Measurements on KNO2 (R-3m) find a refractive index of 1.4 (at 589 nm, along c). r²SCAN, of the electrons alone, at long wavelengths predicts that KNO2 in Imm2, orthorhombic has an index of refraction of 1.423 and a birefringence Δn of 0.218. When MgSO4 (phase not stated) is measured, the refractive index is 1.58 (powder, filler pigment). r²SCAN, of the electrons alone, at long wavelengths gives MgSO4 in I41/amd an index of refraction of 1.623 and a birefringence Δn of 0.044. r²SCAN, of the electrons alone, at long wavelengths gives CsSnF3 (cesium tin fluoride) in R3m, rhombohedral an index of refraction of 1.639 and a birefringence Δn of 0.004. r²SCAN, of the electrons alone, at long wavelengths predicts that Lu(SeO3)F in P21/m has an index of refraction of 1.703 and a birefringence Δn of 0.229. Experiment gives BaCO3 (aragonite type, Pnma) a refractive index of 1.62 (average over the principal directions). Experiment gives BaCO3 (witherite, Pnma) a size of the birefringence of 0.148 (at 589 nm, gamma minus alpha). r²SCAN, of the electrons alone, at long wavelengths predicts that BaCO3 in R3m, rhombohedral has an index of refraction of 1.667 and a birefringence Δn of 0.186. r²SCAN, of the electrons alone, at long wavelengths gives CuZnP (copper zinc phosphide) in F-43m, cubic an index of refraction of 4.376. r²SCAN, of the electrons alone, at long wavelengths gives NaIF4 in I4/mcm, tetragonal an index of refraction of 1.574 and a birefringence Δn of 0.065. r²SCAN, of the electrons alone, at long wavelengths predicts that Na2PtCl4 (sodium platinum chloride) in P4/m, tetragonal has an index of refraction of 1.705 and a birefringence Δn of 0.123. r²SCAN, of the electrons alone gives NaAgCl2 in P4/mmm an index of refraction of 1.860 and a birefringence Δn of 0.002. r²SCAN, of the electrons alone predicts that NaZnP in P63/mmc has an index of refraction of 2.810 and a birefringence Δn of 0.627. r²SCAN, of the electrons alone, at long wavelengths predicts that CaNH in Pnma, orthorhombic has an index of refraction of 2.099 and a birefringence Δn of 0.123. r²SCAN, of the electrons alone, at long wavelengths predicts that Li4(BH4)Cl3 in Cmc2_1, orthorhombic has an index of refraction of 1.559 and a birefringence Δn of 0.009. r²SCAN, of the electrons alone, at long wavelengths predicts that CsBaIF2 in I4mm, tetragonal has an index of refraction of 1.661 and a birefringence Δn of 0.056. As measured, MgGeO3 (phase not stated) has a refractive index of 1.741 (at 589 nm, least principal value). r²SCAN, of the electrons alone, at long wavelengths gives orthopyroxene MgGeO3 an index of refraction of 1.759 and a birefringence Δn of 0.017. r²SCAN, of the electrons alone, at long wavelengths gives Ra2BaF6 (radium barium fluoride) in P-3m1, trigonal an index of refraction of 1.512 and a birefringence Δn of 0.000. r²SCAN, of the electrons alone, at long wavelengths predicts that KNaSiF6 in F-43m has an index of refraction of 1.340 and a birefringence Δn of 0.000.